PET-OMat-S (machine-learned potential) run on Ga1 In1 Se1 Te1 in P-6m2, As_Te defect, 1 in every 8 substituted (remark: doubtful: it includes the strain energy of another functional's geometry) finished: substitution energy = 0.79 eV
PBEsol run on SnSi2CGe2 in P3m1, B substituting for C, 1 in 4 (remark: doubtful) finished: substitution energy = -0.80 eV
LDA run on germanium(II) selenide, Al_Ge defect in a sheet, biaxial ε∥ = +0.75%, doping level 1 in 16 finished: substitution energy = -0.51 eV
PBE+D3(BJ) run on ordered Cd0.5Hg0.5Br2 in P-4m2, Al_Cd defect, +2% biaxial strain in the (001) plane, 1/4 doping finished: substitution energy = 0.04 eV
AM05 run on cubic lanthanum sesquioxide in Ia-3, Lu_La defect (site 2 of 2), 1 in every 16 substituted (remark: doubtful: it includes the strain energy of another functional's geometry) finished: substitution energy = 0.05 eV
MACE-MPA-0 (machine-learned potential) run on CsLaS2 in R-3m, P substituting for S, 1 in 14 finished: substitution energy = 2.53 eV
PBE run on ZnCr2O4 in I41/amd, H substituting for O, 1 in 16 finished: substitution energy = 4.60 eV
PBEsol run on Pd1 Pt1 Si1 in I-4m2, Co_Pt defect, 1 in every 8 substituted (remark: doubtful) finished: substitution energy = 0.84 eV